First-principles data

PrRhI (space group P-3m1)
functional: r2SCAN+D4
calculated density: 6.58 g/cm³
ΔE vs. competing phases: -17 meV/atom
N(EF): 0.12 per eV per atom